Calculated properties

[HSE06 on r2SCAN+rVV10 geometries] freestanding (001)-oriented monoclinic HfO2 (P21/c) thin film with a thickness of 6 cation layers, at +3% biaxial strain, bare (remark: not checked against measurements; the k-mesh can miss a band edge): ionisation potential averaged over the two faces = 7.89 eV, electron affinity χ (two-surface average) = 2.44 eV, calculated bandgap energy (counting any surface states) = 5.45 eV